First-principles data

| Compound | System | Theory | Shortest interfacial Br-Mo bond, adsorbate Br to substrate Mo [Å] |
|---|---|---|---|
| Br2 on the bare molybdenum (110) surface | coverage 0.89 per nm², reacted: split into 2 × Br (on Mo), 1 Br-Br bond opened | r²SCAN+rVV10 | 2.63 |